Simulation summary

tetragonal Sr₃Cr₂O₆ in I4/mmm, T/K = 600
functional: r2SCAN+U
cubic-to-harmonic force ratio in percent at classical thermal displacements: 22
percent 4-phonon contribution to τ⁻¹ of heat-carrying phonons: 17
percentage contribution of tunneling to thermal conductivity: 16

Na4MgGe2Se6 in C2, at 300 K
functional: r²SCAN
cubic-to-harmonic force ratio in percent at classical thermal displacements: 21
percent 4-phonon contribution to τ⁻¹ of heat-carrying phonons: 10
percentage contribution of tunneling to thermal conductivity: 21

hexagonal Sr₂CuZn₂P₃ in P6₃/mmc, T/K = 300
functional: r²SCAN
cubic-to-harmonic force ratio in percent at classical thermal displacements: 23
percent 4-phonon contribution to τ⁻¹ of heat-carrying phonons: 8
percentage contribution of tunneling to thermal conductivity: 3

rhombohedral CaCo(CO₃)₂ in R3̄, T/K = 300
functional: r2SCAN+U
cubic-to-harmonic force ratio in percent at classical thermal displacements: 13
percent 4-phonon contribution to τ⁻¹ of heat-carrying phonons: 11
percentage contribution of tunneling to thermal conductivity: 6

tetragonal BaSr₄Au₂O₈ in I4/mmm, T/K = 600
functional: r²SCAN
cubic-to-harmonic force ratio in percent at classical thermal displacements: 24
percent 4-phonon contribution to τ⁻¹ of heat-carrying phonons: 19
percentage contribution of tunneling to thermal conductivity: 21

monoclinic CaNi₃(P₂O₇)₂ in P2₁/c, T/K = 300
functional: r2SCAN+U
cubic-to-harmonic force ratio in percent at classical thermal displacements: 13
percent 4-phonon contribution to τ⁻¹ of heat-carrying phonons: 8
percentage contribution of tunneling to thermal conductivity: 16

orthorhombic Ba₂ZnHfS₅ in Cmc2₁, T/K = 600
functional: r2SCAN+rVV10
cubic-to-harmonic force ratio in percent at classical thermal displacements: 28
percent 4-phonon contribution to τ⁻¹ of heat-carrying phonons: 18
percentage contribution of tunneling to thermal conductivity: 24

orthorhombic BaEr₂Se₄ in Pnma, T/K = 600
functional: r2SCAN+rVV10
cubic-to-harmonic force ratio in percent at classical thermal displacements: 26
percent 4-phonon contribution to τ⁻¹ of heat-carrying phonons: 9
percentage contribution of tunneling to thermal conductivity: 15

monoclinic SrB₂O₄ in P2₁/c, T/K = 300
functional: r²SCAN
cubic-to-harmonic force ratio in percent at classical thermal displacements: 10
percent 4-phonon contribution to τ⁻¹ of heat-carrying phonons: 5
percentage contribution of tunneling to thermal conductivity: 5

orthorhombic ZnPd₂PtO₆ in Cmmm, T/K = 600
functional: r²SCAN
cubic-to-harmonic force ratio in percent at classical thermal displacements: 18
percent 4-phonon contribution to τ⁻¹ of heat-carrying phonons: 17
percentage contribution of tunneling to thermal conductivity: 5

W7Mo in Im-3m, at 600 K
functional: r²SCAN
cubic-to-harmonic force ratio in percent at classical thermal displacements: 11
percent 4-phonon contribution to τ⁻¹ of heat-carrying phonons: 17

monoclinic TlNbOBr₄ in C2, T/K = 300
functional: r2SCAN+rVV10
cubic-to-harmonic force ratio in percent at classical thermal displacements: 19
percent 4-phonon contribution to τ⁻¹ of heat-carrying phonons: 24
percentage contribution of tunneling to thermal conductivity: 9

monoclinic Ba₂Ti₄O₉F₂ in C2/m, T/K = 300
functional: r²SCAN
cubic-to-harmonic force ratio in percent at classical thermal displacements: 14
percent 4-phonon contribution to τ⁻¹ of heat-carrying phonons: 7
percentage contribution of tunneling to thermal conductivity: 18

CoInTeO6 in P312, at 300 K
functional: r2SCAN+U
cubic-to-harmonic force ratio in percent at classical thermal displacements: 12
percent 4-phonon contribution to τ⁻¹ of heat-carrying phonons: 3
percentage contribution of tunneling to thermal conductivity: 1

garnet-type Mn₃Fe₂Ge₃O₁₂, T/K = 300
functional: r2SCAN+U
cubic-to-harmonic force ratio in percent at classical thermal displacements: 15
percent 4-phonon contribution to τ⁻¹ of heat-carrying phonons: 15
percentage contribution of tunneling to thermal conductivity: 70

orthorhombic Ca₂MgP₂ in Cmc2₁, T/K = 600
functional: r²SCAN
cubic-to-harmonic force ratio in percent at classical thermal displacements: 23
percent 4-phonon contribution to τ⁻¹ of heat-carrying phonons: 8
percentage contribution of tunneling to thermal conductivity: 15

rhombohedral CuInAl₄S₈ in R3m, T/K = 600
functional: r²SCAN
cubic-to-harmonic force ratio in percent at classical thermal displacements: 24
percent 4-phonon contribution to τ⁻¹ of heat-carrying phonons: 11
percentage contribution of tunneling to thermal conductivity: 19

monoclinic CuBr₂ in C2/m, T/K = 300
functional: r2SCAN+rVV10
cubic-to-harmonic force ratio in percent at classical thermal displacements: 23
percent 4-phonon contribution to τ⁻¹ of heat-carrying phonons: 26
percentage contribution of tunneling to thermal conductivity: 3

orthorhombic Sr₃GeO in Pnma, T/K = 300
functional: r2SCAN+rVV10
cubic-to-harmonic force ratio in percent at classical thermal displacements: 17
percent 4-phonon contribution to τ⁻¹ of heat-carrying phonons: 13
percentage contribution of tunneling to thermal conductivity: 15

RhVO4 in Cmcm, at 600 K
functional: r²SCAN
cubic-to-harmonic force ratio in percent at classical thermal displacements: 20
percent 4-phonon contribution to τ⁻¹ of heat-carrying phonons: 7
percentage contribution of tunneling to thermal conductivity: 2

orthorhombic ErAsTe in Pnma, T/K = 300
functional: r²SCAN
cubic-to-harmonic force ratio in percent at classical thermal displacements: 16
percent 4-phonon contribution to τ⁻¹ of heat-carrying phonons: 5
percentage contribution of tunneling to thermal conductivity: 2

hexagonal La₃AgSiS₇ in P6₃, T/K = 600
functional: r²SCAN
cubic-to-harmonic force ratio in percent at classical thermal displacements: 24
percent 4-phonon contribution to τ⁻¹ of heat-carrying phonons: 13
percentage contribution of tunneling to thermal conductivity: 22

orthorhombic Sr₂MgBiSb in Cmc2₁, T/K = 600
functional: r2SCAN+rVV10
cubic-to-harmonic force ratio in percent at classical thermal displacements: 26
percent 4-phonon contribution to τ⁻¹ of heat-carrying phonons: 17
percentage contribution of tunneling to thermal conductivity: 14

TiNiSi-type MnCoSi, T/K = 600
functional: r²SCAN
cubic-to-harmonic force ratio in percent at classical thermal displacements: 22
percent 4-phonon contribution to τ⁻¹ of heat-carrying phonons: 8
percentage contribution of tunneling to thermal conductivity: 4